DFT results

HSE run on ordered AlP0.5As0.5 (#1) finished: calculated maximum gap around the Fermi energy = 2.379 eV, calculated energy gap between occupied and unoccupied states = 2.379 eV